Calculated properties

* pristine (101) facet of anatase TiO2, surface Ti atom (bonded to 5 O, and to I of the adsorbate; 0.8 Å below the adsorbate-free surface's top heavy atom) beside reacted SiH2I2 (split into H2ISi (on O and Ti) and I (on Ti)), at a coverage of 0.86/nm²: PBEsol ΔSCF on r²SCAN+rVV10 geometries (remark: its lab check passed, but had no case like this; its calibration, in a metal, may not carry over; other products may be lower; less sure, as electrons probably drifted into a level that the hole pulls down; less sure for a transition metal in a compound) binding energy E_b of the titanium 2p3/2 level with respect to the vacuum level of the surface without adsorbates (calibrated to one measured line) 462.78 eV